Simulation summary

| Crystal | Theory | Activation barrier from the adsorbed reactant [eV] |
|---|---|---|
| the reaction Rh(CH2CHCHCH2)* → Rh(CH2CHCHCH)* + H* on Rh(100) | RPBE//rev-vdW-DF2 | 0.60 |